Calculated properties

Q: What does HSEsol give for Mg5ZnO6 (C2/m)?
A: The calculated band-gap energy is 5.1 eV.

Task: estimate the LDA result for a sheet of Zn2NCl (P3m1) (2 layers) (remark: doubtful).
Answer: vacuum work function 4.0 eV

Task: estimate the PBE+D3 result for AlIn2P2As (Cm).
Answer: hole effective mass (harmonic mean over directions) 0.147 m0 and mixing energy relative to In3P2As and Al3P2As in the Cm structure 15.80 meV/atom

Q: What does PBE give for SnPb3Te4 (Pm-3m)?
A: The average volume per atom is 35 Å³/atom.

Task: estimate the LDA result for ThCu2H2 (P6/mmm).
Answer: electronic DOS in a window of about ±0.4 eV centered on the Fermi energy 0.465 states/eV per atom

Task: estimate the LDA result for a sheet of 2H-WSSe (P63mc) (2 layers).
Answer: cleaving energy 0.2 J/m^2

Q: What does PBEsol give for Hg at the Ag position (next to 9 Ag, 1 Bi, 3 Sb and 1 Sr) in SrAg4SbBi (R3m) (1 in 16)?
A: The a-axis lattice constant is 4.726 angstrom, the unit-cell parameter c is 25.16 angstrom, the average distance from the dopant site to its 14 nearest neighbors is 3.157 angstrom and the atomic volume change ΔΩ/Ω_0 is 0.644 %.

Task: estimate the PBEsol result for ordered Sc0.8In0.2N (C2/m).
Answer: average volume per atom 11 Å³/atom

Q: What does PBE give for the (11-20) surface plane of ordered AlP0.2As0.8 (R3m) (8.0 Å film)?
A: The surface formation energy is 0.7 J/m^2.

Task: estimate the PBEsol result for the (010) surface plane of FeB4 (Pnnm) (5.3 Å film).
Answer: electronic DOS in a window of about ±0.2 eV centered on the Fermi energy 0.500 states/eV per atom

Experimentally, CsGeI3 (phase not stated) has a band gap of 1.6 eV (approximate value).
Q: What does revPBE+D3(BJ) give for CsGeI3 (P4/mbm)?
A: The calculated band-gap energy is 0.4 eV.

Task: estimate the PBE result for In6P4SbAs (Pm) (remark: doubtful: it includes the strain energy of another functional's geometry).
Answer: ΔH_f -0.2 eV/atom

Task: estimate the r²SCAN result for Bi at the Pb position in ordered PbZr0.5Ti0.5O3 (P4mm) (1 in 6) (remark: doubtful: the moment doesn't fit the electron count, so bands are partly filled on this k-mesh).
Answer: calculated widest gap in the density of states around E_F 2.590 eV and calculated HOMO-LUMO gap 0.000 eV

Task: estimate the PBE result for In at the Bi position in a sheet of BiSbTe3 (1 in 4) (remark: doubtful).
Answer: ionization potential 5.1 eV

Q: What does PBEsol give for Ge at the P position (site 2 of 3) in ordered NbAs0.25P0.75 (Cc) (1 in 12) (remark: doubtful: it includes the strain energy of another functional's geometry)?
A: The ΔE_sub is 1.6 eV.

Q: What does PBE give for ordered In0.2Ga0.4Al0.4Sb (R3m)?
A: The a-axis lattice constant is 4.459 angstrom, the unit-cell parameter c is 54.57 angstrom, the calculated density is 4.863 g cm⁻³, the mean distance to the closest neighbouring atom is 2.706 angstrom and the minimum atomic pair distance r_min is 2.686 angstrom.